Compound  Space group  System  Theory  Result
mercury phosphide HgP₂  P4₃2₁2, tetragonal  (0 0 1)-oriented surface, t_film = 4.9 Å  hybrid DFT (HSE06)  mean nearest-neighbor separation 2.276 Å; film thickness measured between the outermost atomic centers 2.724 Å; minimum interatomic distance 2.171 Å
hafnium zinc silicide Hf₂ZnSi  P-1, triclinic  Ni_Si defect, substituted fraction x = 1/8  PET-OMat-S (machine-learned potential)  substitutional energy 1.37 eV
BaYMnS4  P2_1/m  neutral yttrium on the manganese site, 28-atom host supercell  DFT (r2SCAN)  mean outward displacement of first-shell atoms from the defect site 0.249 Å; displacement d_max of the most displaced host atom 0.918 Å
RuRh₄ intermetallic  R-3m, rhombohedral  (10-11)-oriented surface, t_film = 6.9 Å  r2SCAN+SOC  electron work function 4.75 eV